Simulation summary

| crystal | case | method | remark | quadrupole coupling C_Q of ¹⁷O [MHz] |
|---|---|---|---|---|
| low-density amorphous InGaZnO$_4$ (4.75 g/cm³) | O atom (bonded to 1 In, 1 Ga and 1 Zn; 2.81 Å from the defect) at an O vacancy holding one H (charge -1; as H on metal; the missing O was bonded to 2 In and 1 Ga; nearest metals Ga at 1.7 Å, In at 2.6 Å, Ga at 3.2 Å, Zn at 3.3 Å and In at 3.5 Å) | LAK on r2SCAN geometries | such values missed their lab check; a learned potential made the glass; it may ionize in a larger cell; metals trap two of the electrons, and in HSE06 such forms are almost never as stable as charge +1 | 4.97 |